Simulation summary

We ran PBEsol on r2SCAN+rVV10 geometries on a free-standing (101) film of 5 cation layers cut from tetragonal (P42/nmc) ZrO2 (indexed on a 3.6 × 3.6 × 5.2 Å cell, with 6 H2O taken up on each face per 45 Å² cell) (remark: the same calculation in r2SCAN+rVV10 missed its lab check) and found that its surface energy σ (mean of both faces, relative to the crystal and free H2O at 0 K) is -0.91 J/m2 and its ΔE per adsorbed H2O with respect to the clean film (negative when adsorption is favored) is -0.992 eV.
We ran r2SCAN on r2SCAN+rVV10 geometries on a free-standing (110) film of 6 cation layers cut from tetragonal (P42/nmc) HfO2 (indexed on a 3.6 × 3.6 × 5.2 Å cell, with 1 H2O taken up on each face per 26 Å² cell) (remark: the same calculation in r2SCAN+rVV10 missed its lab check; it may have no barrier to the lower form; only metastable) and found that its surface energy σ (mean of both faces, relative to the crystal and free H2O at 0 K) is 0.78 J/m2.
When a freestanding (100)-oriented monoclinic Hf0.5Zr0.5O2 (P21/c) thin film with a thickness of 8 cation layers (bare, with alternating planes of hafnium and zirconium) is calculated with PBEsol on r2SCAN+rVV10 geometries (remark: not checked against measurements), the surface energy σ (mean of both faces) is 1.70 J/m2, the total energy relative to the bulk m-phase (P21/c) is 363.1 meV per cation and the absolute vacuum-level difference between the two surfaces is 0.00 eV.